Relaxed structures from a DFT study of the gas-phase protolysis Ti(CH3)(NH2)Cl2 + NH3 → Ti(CH3)(NH2)2Cl + HCl

They can include metastable forms and fragments. Learned potentials proposed many of the starting structures.

A free molecule (1 C, 2 Cl, 5 H, 1 N and 1 Ti atoms, singlet), relaxed in ωB97X-D3(BJ):
10
pbc="F F F"
Ti 0.377 0.455 0.516
C -1.291 0.283 -0.644
H -1.006 0.215 -1.706
H -1.861 -0.615 -0.355
H -1.904 1.185 -0.477
Cl -0.367 0.479 2.583
Cl 1.432 2.216 -0.266
N 1.328 -1.093 0.173
H 2.042 -1.179 -0.54
H 1.249 -1.945 0.715

A free molecule (1 C, 1 Cl, 7 H, 2 N and 1 Ti atoms, singlet), relaxed in ωB97X-D3(BJ):
12
pbc="F F F"
Ti 0.12 -0.539 -0.155
C -0.972 1.037 -0.901
H -2.048 0.798 -0.877
H -0.799 1.948 -0.304
H -0.664 1.218 -1.945
Cl -0.138 -2.254 -1.545
N -0.591 -0.839 1.547
H -0.115 -0.715 2.43
H -1.517 -1.224 1.696
N 1.883 0.05 0.016
H 2.136 0.987 0.306
H 2.706 -0.467 -0.268

The reactants' complex (1 C, 2 Cl, 8 H, 2 N and 1 Ti atoms, singlet), relaxed in ωB97X-D3(BJ):
14
pbc="F F F"
Ti 0.476 -0.285 -0.152
C -0.603 1.466 -0.24
H -1.543 1.398 0.332
H -0.828 1.684 -1.296
H 0.017 2.28 0.166
Cl -0.371 -1.709 -1.691
Cl 1.583 -0.321 1.819
N 1.952 0.215 -1.174
H 2.803 0.605 -0.791
H 2.038 0.05 -2.168
N -1.194 -1.224 1.147
H -0.937 -2.18 1.377
H -1.314 -0.721 2.02
H -2.079 -1.258 0.651
